Simulation summary

| Compound | Space group | System | Theory | Remark | Result |
|---|---|---|---|---|---|
| YGaAl₄N₆ | Cm, No. 8 | under biaxial strain of +4.5% in the (100) plane, other dimensions fixed | DFT-PBEsol | - | harmonic average of the effective mass of holes over crystal directions 1.579 m_e; E(ε) − E(0) 53.86 meV atom⁻¹; average in-plane normal stress (+ tensile, − compressive) 15.11 GPa |
| TiSi₂O₆ | C222, No. 21 | - | DFT-PBEsol | - | harmonic average of the effective mass of holes over crystal directions 2.117 m_e |
| SrMgF4 | P4/nmm | - | GLLB-SC | doubtful | harmonic average of the effective mass of holes over crystal directions 1.623 m_e |
| Sc₄GaN₅ | I4/m, No. 87 | - | DFT-PBEsol | - | harmonic average of the effective mass of holes over crystal directions 0.391 m_e |
| SnSi₅Ge₆ | Pmm2, No. 25 | - | AM05 | doubtful: the gap is so narrow that the bands may be inverted | harmonic average of the effective mass of holes over crystal directions 0.148 m_e |
| Ga₃PAsSb | Imm2, No. 44 | +2.4% uniaxial deformation along [001] | GLLB-SC | - | harmonic average of the effective mass of holes over crystal directions 0.098 m_e |
| Rb₅PH₂ | P4/mmm, No. 123 | - | PBE+D3 | - | harmonic average of the effective mass of holes over crystal directions 0.993 m_e |
| SrPbTi₂O₆ | P4/mmm, No. 123 | +1.2% (001) biaxial strain | DFT (r2SCAN) | doubtful | harmonic average of the effective mass of holes over crystal directions 1.625 m_e |
| PbSi₅C₆ | P3m1, No. 156 | - | DFT (r2SCAN) | - | harmonic average of the effective mass of holes over crystal directions 0.619 m_e |
| SiGe₅N₈ | Pm, No. 6 | -3% (001) biaxial strain | DFT (r2SCAN) | doubtful | harmonic average of the effective mass of holes over crystal directions 2.958 m_e |
| SnBiInTe₄ | - | isolated sheet, +1.5% in-plane biaxial strain | DFT-PBEsol | - | harmonic average of the effective mass of holes over crystal directions 0.216 m_e; E(ε) − E(0) 2.841 meV atom⁻¹; mean in-plane 2D stress (positive = tensile) 1.316 N/m |
| GeSc₄Te₇ | P-3m1, No. 164 | - | DFT-PBE | - | harmonic average of the effective mass of holes over crystal directions 0.392 m_e |